Relaxed structures from a DFT study of these cases:
- an As vacancy with added F near the interface of Al2O3 on As-terminated GaAs(001)
- an As vacancy near the interface of Al2O3 on As-terminated GaAs(001)

They can include metastable forms and reference structures, such as a clean host or a free molecule. Learned potentials proposed many of the starting structures, and made any amorphous part.

A periodic cell (Al56As56Ga48H4O78), relaxed in r2SCAN:
242
Lattice="11.3358 0 0 0 11.3358 0 -0.0883 -0.3394 31.3893" pbc="T T T"
As 9.63 3.47 0.059
As 3.647 3.531 0.275
As 1.132 6.536 0.275
As 7.544 7.301 0.315
As 0.875 0.393 0.387
H 0.067 5.477 0.508
As 10.321 10.016 0.556
As 4.858 10.142 0.754
As 6.568 0.58 0.933
Ga 8.583 5.277 1.409
Ga 11.17 2.51 1.627
Ga 2.711 5.269 1.703
Ga 5.388 2.673 1.765
Ga 0.041 8.067 1.82
Ga 5.908 8.169 1.888
Ga 2.761 11.013 1.897
Ga 8.583 10.933 2.09
As 7.086 3.963 3.019
As 4.25 6.73 3.064
As 9.853 6.671 3.134
As 1.327 3.841 3.163
As 4.135 1.158 3.296
As 9.951 1.153 3.306
As 1.451 9.476 3.263
As 7.157 9.527 3.465
Ga 5.666 5.317 4.511
Ga 8.429 2.563 4.591
Ga 11.287 5.286 4.572
Ga 2.883 8.064 4.63
Ga 0.018 10.964 4.646
Ga 2.727 2.538 4.695
Ga 8.565 8.034 4.731
Ga 5.62 11.029 4.676
As 7.072 1.106 6.042
As 4.247 3.938 6.013
As 9.877 3.913 6.047
As 1.416 6.67 6.016
As 1.394 1.044 6.093
As 7.05 6.668 6.061
As 4.234 9.548 6.053
As 9.959 9.535 6.07
Ga 5.645 2.511 7.447
Ga 8.502 10.978 7.441
Ga 11.291 2.466 7.465
Ga 2.835 5.307 7.471
Ga 8.479 5.292 7.494
Ga 0.042 8.112 7.455
Ga 5.667 8.14 7.46
Ga 2.828 10.964 7.493
As 9.902 1.044 8.895
As 4.263 1.069 8.874
As 1.408 3.87 8.872
As 7.065 3.879 8.902
As 4.248 6.736 8.89
As 9.928 6.722 8.869
As 1.422 9.524 8.895
As 7.095 9.554 8.868
Ga 2.836 2.468 10.301
Ga 8.485 2.461 10.312
Ga -0.008 5.291 10.286
Ga 5.676 5.329 10.302
Ga 2.838 8.134 10.328
Ga 8.517 8.133 10.291
Ga -0.015 10.929 10.295
Ga 5.695 10.993 10.285
As 1.419 1.009 11.677
As 7.119 1.03 11.749
As 4.267 3.916 11.707
As 9.873 3.92 11.711
As 1.419 6.679 11.722
As 7.12 6.716 11.734
As 9.899 9.529 11.747
As 4.272 9.583 11.694
Ga 11.279 2.421 13.01
Ga 5.723 2.523 13.098
Ga -0.033 8.057 13.124
Ga 5.715 8.188 13.083
Ga 2.864 10.98 13.137
Ga 2.856 5.301 13.169
Ga 8.489 5.304 13.24
Ga 8.52 10.948 13.223
As 1.41 3.738 14.417
As 9.99 1.06 14.547
As 4.292 1.157 14.479
As 4.351 6.783 14.527
As 1.426 9.461 14.463
As 7.051 9.521 14.629
As 7.082 3.85 14.665
As 9.934 6.706 14.691
Ga -0.005 5.023 15.895
Ga 2.899 8.181 15.934
Ga 0.159 10.946 15.903
Ga 5.67 11.11 15.929
Ga 2.841 2.469 15.982
Ga 5.574 5.26 16.037
Ga 8.559 2.396 16.072
Ga 8.547 8.231 16.148
As 1.997 6.054 17.021
As 9.63 10.125 17.162
As 3.728 10.187 17.208
As 1.878 0.609 17.382
As 3.758 4.308 17.436
As 7.065 1.013 17.537
As 10.245 3.491 17.516
As 7.078 6.646 17.559
H 5.992 2.122 17.7
Al 9.107 5.468 18.108
H 1.507 6.273 18.439
Al 10.017 9.832 19.448
O 9.672 6.094 19.649
Al 4.207 10.29 19.594
O 10.947 8.304 19.952
O 5.28 0.362 20.074
Al 6.995 6.326 20.05
O 8.359 10.136 20.103
O 2.503 10.416 20.176
Al 7.215 0.157 20.275
O 2.658 2.02 20.296
O 2.317 7.516 20.253
O 4.987 8.934 20.305
Al 1.414 0.607 20.431
Al 1.233 9.088 20.405
O 0.009 10.666 20.435
O 8.169 1.702 20.519
O 5.396 3.24 20.468
O 5.232 6.157 20.529
Al 4.372 1.798 20.608
O 0.19 2.003 20.593
O 0.323 4.699 20.621
O 7.779 4.728 20.557
Al 4.099 7.543 20.696
O 2.805 4.695 20.816
Al 1.562 5.964 20.808
Al 7.143 3.146 20.91
Al 1.472 3.309 20.944
Al 9.833 4.807 20.921
O 7.86 7.625 20.857
Al 9.68 7.458 20.972
Al 4.526 4.665 21.203
Al 9.912 1.689 21.258
Al 7.836 9.22 21.773
O 9.578 3.312 22
O 9.61 8.965 22.111
O 7.184 10.936 22.096
O 9.832 6.088 22.176
O 1.071 9.082 22.174
O 1.682 0.637 22.307
O 4.335 1.639 22.376
Al 10.936 10.186 22.374
O 10.088 0.453 22.485
O 1.336 6.408 22.53
O 3.801 7.623 22.455
O 6.94 2.845 22.661
O 1.429 3.472 22.888
O 4.785 4.474 22.901
Al 3.307 0.352 23.045
Al 2.121 7.955 23.008
O 6.693 8.533 23.119
O 3.979 10.17 23.064
Al 4.948 8.8 23.18
Al 8.518 3.064 23.426
Al 5.387 2.52 23.502
Al 1.302 1.834 23.594
Al 7.492 0.213 23.74
Al 1.305 5.092 23.712
Al 9.55 5.946 23.896
O 11.194 10.378 24.178
O 8.598 1.557 24.251
O 5.971 0.872 24.386
O 8.492 4.527 24.352
O 8.747 7.401 24.425
O 2.694 1.144 24.516
Al 10.015 0.431 24.559
O 11.254 1.843 24.627
Al 4.589 5.032 24.614
O 2.752 5.591 24.618
O 8.645 10.425 24.566
O 11.096 5.384 24.664
O 2.068 8.518 24.682
Al 6.748 7.662 24.774
O 4.968 8.244 24.887
O 4.933 3.287 24.987
O 6.28 5.926 25.006
Al 9.109 8.893 25.325
Al 0.774 9.559 25.39
Al 3.546 8.943 25.748
Al 7.495 4.9 25.835
Al 5.567 0.314 26.025
O 4.18 10.567 26.005
Al 2.801 0.557 26.212
O 7.567 8.508 26.243
O 10.719 8.757 26.268
Al -0.043 2.009 26.411
Al 2.733 6.013 26.401
O 1.776 10.453 26.442
O 10.266 0.543 26.518
O 4.159 5.032 26.508
Al 10.814 5.136 26.495
O 8.981 5.637 26.606
O 1.689 1.933 26.827
Al 4.727 3.371 26.753
O 4.439 1.496 26.859
O 6.951 0.011 26.95
O 10.587 3.488 26.991
O 6.563 3.835 26.965
O 1.132 5.609 26.976
O 3.184 7.676 26.952
Al 7.696 8.414 27.972
Al 11.109 8.696 28.086
Al 10.311 0.325 28.285
O 3.759 3.156 28.438
Al 8.825 5.678 28.388
O 7.407 6.749 28.486
Al 1.706 2.377 28.578
O 9.396 8.605 28.6
Al 6.928 0.133 28.665
O 11.188 1.782 28.736
Al 6.817 3.577 28.739
O 10.541 5.542 28.671
O 1.04 7.635 28.666
Al 2.958 7.719 28.748
O 0.159 10.344 28.69
Al 4.43 1.398 28.762
O 8.484 4.041 28.891
Al 1.039 5.753 28.906
O 5.131 -0.23 29.037
O 6.234 1.935 28.989
O 8.787 0.016 29.126
O 2.64 0.898 29.066
Al 10.524 3.552 29.07
O 2.907 5.905 29.065
O 1.048 3.911 29.163
O 7.1 9.528 29.23
O 4.833 7.794 29.297
O 5.664 4.867 29.398
O 2.934 9.435 29.375
Al 1.734 10.747 29.544
Al 3.906 4.501 29.635
Al 6.103 6.578 29.742
Al 4.744 9.547 29.753
Al 8.797 9.719 29.952
H 6.862 0.404 30.867
